DFT results

formula  symmetry  system  method  volume [Å³ per atom]
Mg2ZnHgSe4  Cm, No. 8  -1% uniaxial strain along [100]  MACE-MPA-0 (machine-learned potential)  27.1